Calculated properties

An O atom (bonded to 3 Ga and 1 Zn; to 2 Ga and 1 Zn without the defect; 2.07 Å from the defect) at an O vacancy (charge +2; the missing O was bonded to 3 Ga; nearest metals Ga at 2.0 Å, Ga at 2.1 Å, Ga at 2.7 Å, Ga at 2.9 Å and Ga at 3.3 Å) in amorphous Ga-Zn oxide (Ga:Zn = 5:1) was studied in r²SCAN (remark: such values missed their lab check; a learned potential made the glass; includes a lasting rearrangement of the glass), where its ¹⁷O QCC (C_Q) equals 5.01 MHz and its electric field gradient asymmetry parameter equals 0.57.
Within rev-vdW-DF2, gaseous Ag(C8H23Si3)(C11H20N2) (C8H23Si3 has SMILES CC[Si-]([Si](C)(C)C)[Si](C)(C)C, C11H20N2 has SMILES CC(C)(C)n1[c-][n+](C(C)(C)C)cc1) (from the crystal with space group P-1, 2 formula units per primitive cell) is found to have a harmonic frequency of the softest vibrational mode of 9 1/cm.
The band of the Mo-O stretch of O bonded to Al and Mo (one mode per cell) at the reacting site after the step O-MoF5* + H2O → O-MoF4(OH)* + HF (earlier: MoF6 binds at O-H and loses F as HF) on hydroxyl-covered (0001) face of alpha-Al2O3 with 15.3 bridged OH groups/nm² (cell area 1.4 nm²) was studied in r²SCAN+rVV10 (remark: such values missed their lab check in r2SCAN+rVV10; the product may have lower forms), where its harmonic vibrational wavenumber ν̃ equals 891 1/cm and its harmonic freq. (deuterated, H → D) equals 881 1/cm.
Within optB88-vdW//rev-vdW-DF2, the reaction CCCC* → CCC* + C* on Al/Ru-terminated RuAl(110) (remark: not checked against measurements) is found to have a reaction energy relative to isolated adsorbed species, without coadsorbate interactions of -0.06 eV.
Within PBE0-D3(BJ)/SMD//B3LYP-D4 with no outer waters, the aqueous-phase ligand substitution [Pb(H2O)6]²⁺ + HPO4²⁻ → [Pb(HPO4)(H2O)4] + 2 H2O (ligand, in any protonation state: phosphate) (remark: the same calculation in ωB97M-V/SMD missed its lab check; the method's mean absolute error on like measurements is 10.0 log units) is found to have a log10 of the stability constant at 25 °C of 14.5.
Within r²SCAN, the C–Al complex (C_Si–Al_Si) in 3C-silicon carbide (3C polytype, charge -1, Cs symmetry, atom: the defect's C, with 4 C as neighbours) is found to have an on-site IFC along the stiffest principal axis (rest of the lattice fixed) of 22.6 eV/Å², a middle eigenvalue of the on-site force-constant matrix with all other atoms held fixed of 20.1 eV/Å² and a self-force constant along the softest principal axis with the rest of the lattice frozen of 19.8 eV/Å².
Within a mean-field microkinetic model on RPBE//rev-vdW-DF2 (worse than guessing on published processes), thermal ALD of Ir on Ir(211) from IrCp(CO)2, then CH3OH (doses: 10 Pa for 2 s then 100 Pa for 10 s, with 5 s purges) (remark: this model missed its lab check; every site acts as a step edge in the model; the precursor already loosens a ligand as it lands; the model has no sink for the precursor's carbon, so any that stays limits growth; no growth of Ir, with solid C favoured; that may be false, as this functional puts deposition too far uphill; not yet steady) is found to have a net Ir gain per ALD cycle at a substrate temperature of 400 °C of 0.029 atoms/nm².
interstitial H in amorphous In-Si-O with an In/Si atomic ratio of 14/1 (mean value over samples) was studied in r²SCAN + transition-state theory (remark: a learned potential made the glass; the activation energy is too high, to judge by measurements on In-Ga-Zn oxides), where its log10 defect diffusivity (cm²/s), 100 °C, EF at conduction band minimum, trapping at q = -1 equals -18.1, its log10 defect diffusivity (cm²/s), 200 °C, EF at conduction band minimum, trapping at q = -1 equals -14.6, its log10 defect diffusivity (cm²/s), 300 °C, EF at conduction band minimum, trapping at q = -1 equals -12.4 and its log10 defect diffusivity (cm²/s), 400 °C, EF at conduction band minimum, trapping at q = -1 equals -10.8.
Within PBEsol, the band of the symmetric Si-C stretch of CH3 bonded to Si (one mode per cell) at the reacting site after the step SiMe3(NMe2) → SiMe3* + NMe2* on bare hexagonal-structure La2O3(0001) slab (cell area 1.2 nm²) (remark: not checked against measurements; the product may have lower forms; rough, from few k-points) is found to have an infrared band strength per cell, summed over the two in-plane axes of 0.0 km/mol.
interstitial O in amorphous In-Zn oxide (In:Zn = 1:1) (mean over sites) was studied in HSE06 (remark: a learned potential made the glass; not checked against measurements; it may sooner change its charge at most sites; a lower hop is often missed; the sites that gave a value needn't be typical), where its lowest single-hop barrier (charge -2, the spare oxide ion moves on) equals 0.75 eV.
Within ωB97M-V/SMD//B3LYP-D4 with no outer waters, the aqueous conversion of [Ru(C2H6NO)(C2H7NO)(H2O)2]²⁺ (octahedral, doublet, ligand bound by 1 alcohol O, 1 alcohol OH and 2 amine N, protonated at coordinated alcohol O) to [Ru(C2H6NO)(C2H7NO)(H2O)3]²⁺ (octahedral, doublet, ligand bound by 1 alcohol O and 2 amine N, protonated at alcohol O) (balanced by liquid water; ligand, in any protonation state: ethanolamine) (remark: not checked against measurements) is found to have a change in standard Gibbs free energy at 25 °C of 26.3 kJ mol⁻¹.
Within r²SCAN ΔSCF on r²SCAN+rVV10 geometries, a Si atom (in C3H10NSi; bonded to N and 3 C) of reacted SiMe3(NHSiMe3) (split into C3H9Si (on Si) and C3H10NSi (on Si)) on bare Pnma-NiSi(010) (shortest cell edge along b) (surface coverage 0.44 nm⁻²) (remark: not checked against measurements; the thin slab distorts; the surface is metastable, as it has a lower form; other products may be lower) is found to have a core-level Si 2p3/2 binding-energy shift (relative to Si bonded to N and 3 C in gaseous SiMe3(NHSiMe3), after adding the adsorbate-free surface's work function) of -0.76 eV, an initial-state part of the Si 2p3/2 shift (relative to Si bonded to N and 3 C in gaseous SiMe3(NHSiMe3), after adding the adsorbate-free surface's work function) of 0.86 eV and a final-state (screening) part of the Si 2p3/2 shift (relative to Si bonded to N and 3 C in gaseous SiMe3(NHSiMe3), after adding the adsorbate-free surface's work function) of -1.62 eV.
Within RPBE//r²SCAN+rVV10, the reaction HBr(g) → HBr(surface, split or whole) on (10-10) face of β-Si3N4, initially adsorbate-free, following HBr uptake of 3.0 molecules/nm² (1.32 nm² surface cell) (remark: not checked against measurements; a rebuilt layer, which a real surface needn't reach) is found to have a coverage-averaged reaction energy, 0 → this coverage of -3.55 eV and a ΔEr averaged over the coverage interval starting at 2.3 nm⁻² and ending at this coverage of -3.05 eV.
An Al atom (bonded to 4 O at 1.73 to 1.80 Å; 3.4 Å from the defect's centre; 2.3 Å into the amorphous Al2O3 from the interface) at an O vacancy (charge +2; 1.2 Å into the amorphous Al2O3 from the interface) in a stack of amorphous Al2O3 on amorphous InGa3Zn2O8 was studied in PBEsol ΔSCF on HSE06 geometries (remark: atoms' shifts narrowly missed their lab check; one small model of the interface; includes a wider rearrangement of the stack; atoms move off their sites; the frozen core made Al's shifts 12% off in test molecules), where its Al 2p BE shift (reference: mean peak position inside the amorphous Al2O3, defect absent) equals 0.17 eV, its Al 2p ΔBE (initial-state part, ref. mean BE inside a-Al2O3 without the defect) equals 0.20 eV and its core-hole screening part of the aluminum 2p XPS peak shift from the mean position inside the defect-free amorphous Al2O3 layer equals -0.03 eV.
S-doped 4H-SiC (P6₃mc, 1.3×10²¹ cm⁻³, 2.78% of Si sites substituted) (periodic array of neutral dopants, hexagonal site beside 4 C, at the undoped r2SCAN lattice, site symmetry m, no SOC) was studied in HSE06 on r²SCAN geometries (remark: not checked against measurements; another form is close in energy, and other methods may prefer it), where its dopant-induced VB edge shift (host-core reference) equals 0.036 eV, its fraction of spectral weight preserved at the valence band edge equals 83 %, its S contribution to the valence band maximum equals 5.2 %, its ΔE_CBM (doped minus undoped, host cores aligned) equals 0.012 eV, its Bloch spectral weight of the CB edge equals 72 % and its S share of the CB edge equals 8.0 %.
The recoil ejection of H from the surface of GaN(0001), with H on three in four of the top Ga atoms (T = 0 K, cell area A = 1.05 nm², outward recoil ⊥ surface, outermost H bound to 1 surface Ga) was studied in r²SCAN molecular dynamics (remark: not checked against measurements; from the kinematics of one elastic head-on hit from behind, so not a sputtering threshold), where its incident He ion energy Ei at which T_max reaches the recoil threshold equals 5.52 eV, its incident Ne ion energy Ei at which T_max reaches the recoil threshold equals 19.6 eV, its incident Ar ion energy Ei at which T_max reaches the recoil threshold equals 36.9 eV, its incident Kr ion energy Ei at which T_max reaches the recoil threshold equals 75.5 eV, its incident Xe ion energy Ei at which T_max reaches the recoil threshold equals 117 eV and its min. e-beam energy for threshold recoil equals 1.63 keV.
Re5 cluster on Cu(100) (unreacted on the surface) was studied in r²SCAN+rVV10 (remark: this method missed its lab check), where its relative energy of the upright or heaped isomer with respect to the flat-lying isomer equals -0.71 eV.
Within r²SCAN, Al at the coincidence interface of Ir(111) with Ti(0001) (substituting on the most open Ir site, one solute atom per 1.02 nm², matched at 16:13 surface cells, rotated by 13.9°, Ti strained by 2.7% and 2.7%) (remark: not checked against measurements; an idealized interface, with no sites tried inside the Ti; the interface's composition is only metastable; a lower structure may exist) is found to have a solute segregation energy, referenced to a substitutional site in bulk Ir (negative values favour segregation) of 0.86 eV.
Within LAK on r²SCAN geometries, an O atom (of a hydroxyl; neighbours Ga at 1.97 Å (which has 5 O), In at 2.22 Å (6 O), In at 2.36 Å (6 O); H at 1.007 Å; 1.01 Å from the defect) at interstitial H (charge -1; as a hydroxyl; nearest metals Ga at 2.4 Å, In at 2.7 Å, Ga at 2.8 Å, Ga at 3.0 Å and Ga at 3.0 Å) in amorphous InGaZnO_x (In/Ga/Zn molar ratio 3/2/1) (remark: such values missed their lab check; a learned potential made the glass; metals trap two of the electrons, and in HSE06 such forms are almost never as stable as charge +1; the sign means little, as η is near 1) is found to have a ¹⁷O QCC (C_Q) of 4.30 MHz and an electric field gradient asymmetry parameter of 0.94.
Substitutional Ge on the Zn site in ordered Mg0.5Zn0.5O [Pmc21] (ordered alloy, under the most favorable growth conditions for the defect, Δμ_Ge = 0 eV and Δμ_Zn = -0.24 eV relative to the elemental phases) was studied in r²SCAN with HSE06 band edges (remark: the host itself is unstable; the chemical potentials are unsure; not checked against measurements), where its formation energy (charge +2, Fermi level at VBM) equals -4.73 eV and its formation energy (charge 0, Fermi level at VBM) equals 1.88 eV.
Within r²SCAN+rVV10, a CuInP2S6-type monolayer of CuInP2Se6 (at +1% biaxial strain, relaxed from a polar start, dipole pointing up) (remark: not checked against measurements) is found to have a minimum In–Se distance for 6-fold coordinated In of 2.72 angstrom, a longest In-Se distance for 6-coordinate In of 2.87 angstrom and a r(Cu–Se) at the 3-coordinate Cu site of 2.35 angstrom.
A Cl atom (in ClH2Si; bonded to Si) of reacted SiH2Cl2 (split into ClFH2Si (with F from the slab, with no bond to the surface) and Cl (on Zn)) on fluorinated wurtzite ZnO(10-10) slab, 11.9 F per nm² (surface coverage 0.75 nm⁻²) was studied in r²SCAN ΔSCF on r²SCAN+rVV10 geometries (remark: its lab check passed, but had no case like this; the surface is metastable, as it has a lower form; other products may be lower), where its Cl 2p3/2 core-level binding energy (CLBE, from the surface's pre-adsorption vacuum level, aligned to one measured peak) equals 206.23 eV.
the pre-reactive complex for gas-phase ligand exchange between GaF3 and GeH4 to form GaHF2 and GeH3F (singlet state) was studied in ωB97X-D3(BJ), where its separation of the germanium and fluorine atoms between which the reaction forms a bond equals 3.09 angstrom and its Mayer bond order for the germanium–fluorine bond established in the course of the reaction equals 0.03.
An O atom (bonded to 3 Ga; 2.87 Å from the defect) at an O vacancy (charge 0; the missing O was bonded to 2 Ga and 1 Zn; nearest metals Ga at 1.2 Å, Ga at 1.5 Å, Zn at 2.7 Å, Ga at 3.5 Å and Zn at 3.6 Å) in amorphous Ga-Zn mixed oxide with a molar Ga-to-Zn ratio of 2:1 was studied in HSE06 on r²SCAN geometries (remark: such values missed their lab check; a learned potential made the glass; includes a lasting rearrangement of the glass), where its ¹⁷O QCC (C_Q) equals 6.00 MHz.